Simulation summary

DFT (r2SCAN) gives Ge on Si's site near the interface of SiO2 on Si0.75Ge0.25(110) strained to Si (2.0 Å into the amorphous SiO2 from interface 1, at a site bonded to 4 O) (remark: one site in one model; shallow levels aren't counted) a stable charge across the gap of Si0.75Ge0.25 of 0.00 e.

hybrid DFT (HSE06) gives Hf on Si's site near the interface of pseudomorphic Si0.75Ge0.25 on Si(001) (2.0 Å into the Si from interface 1, at a site bonded to 4 Si) (remark: one site in one model; shallow levels aren't counted) a stable charge across the gap of Si0.75Ge0.25 of 0.00 e.